Simulation summary

MnNi2Sc2Sn (space group P-3m1, trigonal) by AM05 => magnetic moment 0.62 μB/atom
Al6As3GaN4 (space group R3m, rhombohedral) by r²SCAN => N(E) within ~0.4 eV of E_F 0.103 states/eV per atom
Au2Sr (space group Fd-3m, cubic) by PET-MAD-S 1.6 (machine-learned potential) => lowest Γ-point phonon frequency excluding acoustic modes (imaginary reported as negative) 55.12 cm⁻¹
Zr2BiSb (space group R3m), -0.75% uniaxial strain along [0001] by r²SCAN => lowest Γ-point phonon frequency excluding acoustic modes (imaginary reported as negative) 105.9 cm⁻¹
PdCoIn2 (space group Fm-3m) by HSE06 => N(E) within ~0.2 eV of E_F 0.211 states/eV per atom, spin polarization near E_F -10.54 %, largest local magnetic moment (spin contribution) 1.914 μ_B
ScAgCuIn (space group F-43m), +1% biaxial strain in the (001) plane by r²SCAN => volume 17.8 Å³ per atom
half-Heusler BiErPt by PBEsol => calculated density 12.88 g/cm³, mean nearest-neighbor separation 2.881 Å, cell parameter a 6.654 Å, average distance from the Bi site to its 4 nearest neighbors 2.881 Å
CdHfO3 (space group Cmcm, orthorhombic) by DD-r2SCANH => calculated bandgap 5.00 eV